{"formula": "tetragonal LiHgAsO4(100) surface", "sg": "I-4", "xc": "r²SCAN", "surface energy [J/m2]": 0.39}